Calculated properties

| Crystal | System | Method | Length of the new Si-O bond in the product [Å] |
|---|---|---|---|
| hydroxylated α-cristobalite SiO₂(101) with 4.9 single silanols per nm² | reaction O-Si(nPr)Cl2* + H2O → O-SiCl2(OH)* + C3H8 (co-reactant's ligand exchange; following O-H* + Si(nPr)Cl3 → O-Si(nPr)Cl2* + HCl; the grafted Si is bonded to one O of the surface), 1.63 nm² surface cell | r2SCAN+rVV10 | 1.59 |